First-principles data

Compound, Case, Theory, Remark, Result
the gas-phase ligand exchange NbCl5 + AlH(CH3)2 → NbHCl4 + Al(CH3)2Cl, -, ωB97X-D3(BJ), -, "transition-state entropy at 298 K and 1 bar (relative to the separated reactants, singlet path, step 2 of 2) -182.0 J/(mol K); zero-point contribution to the transition-state enthalpy (relative to the separated reactants, singlet path, step 2 of 2) 10.9 kJ/mol"
gas-phase silylation Rh(acac)(cod) + SiH4 → Rh(SiH3)(cod) + Hacac, "Hacac: acetylacetone (enol), acac: acetylacetonate, cod: 1,5-cyclooctadiene", ωB97X-D3(BJ), -, "transition-state entropy at 298 K and 1 bar (relative to the separated reactants, singlet path, step 2 of 2) -123.8 J/(mol K); zero-point contribution to the transition-state enthalpy (relative to the separated reactants, singlet path, step 2 of 2) -1.8 kJ/mol"
the gas-phase abstraction PtF6 + CH3 → PtF5 + CH3F, -, ωB97X-D3(BJ), spin-contaminated, "transition-state entropy at 298 K and 1 bar (relative to the separated reactants, doublet path) -56.8 J/(mol K); zero-point contribution to the transition-state enthalpy (relative to the separated reactants, doublet path) 0.5 kJ/mol"
gas-phase reaction RuCp2 + Si(OH)3(Si(OH)3) → Ru(Si(OH)3)Cp + Si(OH)3(cyclo[CHCHCHCHCH]), "second reactant: a molecular model of an oxygen vacancy, which is an Si-Si bond; surface modeled: silica", ωB97X-D3(BJ), -, "transition-state entropy at 298 K and 1 bar (relative to the separated reactants, singlet path, step 1 of 2) -197.6 J/(mol K); zero-point contribution to the transition-state enthalpy (relative to the separated reactants, singlet path, step 1 of 2) 7.0 kJ/mol"
bimolecular gas-phase exchange MoF6 + Al(CH3)2Cl → MoClF5 + Al(CH3)2F, -, ωB97X-D3(BJ), -, "transition-state entropy at 298 K and 1 bar (relative to the separated reactants, singlet path, step 1 of 2) -159.7 J/(mol K); zero-point contribution to the transition-state enthalpy (relative to the separated reactants, singlet path, step 1 of 2) 3.9 kJ/mol"
bimolecular gas-phase exchange IrF6 + SiCl4 → IrClF5 + SiCl3F, -, ωB97X-D3(BJ), -, "transition-state entropy at 298 K and 1 bar (relative to the separated reactants, quartet path, step 2 of 2) -111.4 J/(mol K); zero-point contribution to the transition-state enthalpy (relative to the separated reactants, quartet path, step 2 of 2) -2.7 kJ/mol"
the gas-phase ligand exchange RhCl(CO)2 + AlH3 → RhH(CO)2 + AlH2Cl, -, ωB97X-D3(BJ), -, "transition-state entropy at 298 K and 1 bar (relative to the separated reactants, singlet path, step 2 of 2) -161.6 J/(mol K); zero-point contribution to the transition-state enthalpy (relative to the separated reactants, singlet path, step 2 of 2) 10.9 kJ/mol"
gas-phase silylation reaction Pt(CH2CHCH2)2 + Si2H6 → Pt(CH2CHCH2)(SiH3) + SiH3CH2CHCH2, -, ωB97X-D3(BJ), -, "transition-state entropy at 298 K and 1 bar (relative to the separated reactants, singlet path, step 2 of 2) -162.7 J/(mol K); zero-point contribution to the transition-state enthalpy (relative to the separated reactants, singlet path, step 2 of 2) 7.4 kJ/mol"
the gas-phase ligand exchange BCl3 + Al(N(CH3)2)3 → BCl2N(CH3)2 + Al(N(CH3)2)2Cl, -, ωB97X-D3(BJ), -, "transition-state entropy at 298 K and 1 bar (relative to the separated reactants, singlet path, step 2 of 2) -193.9 J/(mol K); zero-point contribution to the transition-state enthalpy (relative to the separated reactants, singlet path, step 2 of 2) 9.2 kJ/mol"
gas-phase reaction SiCl3(CH2CH2CH3) + Si(NH2)(OSiH3)3 → SiCl2(NH2)(CH2CH2CH3) + SiCl(OSiH3)3, second reactant: a molecular model of an amino group on oxide; surface modeled: silicon oxynitride, ωB97X-D3(BJ), -, "transition-state entropy at 298 K and 1 bar (relative to the separated reactants, singlet path, step 1 of 2) -243.4 J/(mol K); zero-point contribution to the transition-state enthalpy (relative to the separated reactants, singlet path, step 1 of 2) 13.9 kJ/mol"
bimolecular gas-phase exchange WF6 + AlH(CH3)2 → WHF5 + Al(CH3)2F, -, ωB97X-D3(BJ), -, "transition-state entropy at 298 K and 1 bar (relative to the separated reactants, singlet path, step 1 of 2) -152.3 J/(mol K); zero-point contribution to the transition-state enthalpy (relative to the separated reactants, singlet path, step 1 of 2) 5.6 kJ/mol"
bimolecular gas-phase exchange GaF3 + AlH3 → GaHF2 + AlH2F, -, ωB97X-D3(BJ), -, "transition-state entropy at 298 K and 1 bar (relative to the separated reactants, singlet path, step 2 of 2) -125.4 J/(mol K); zero-point contribution to the transition-state enthalpy (relative to the separated reactants, singlet path, step 2 of 2) 7.8 kJ/mol"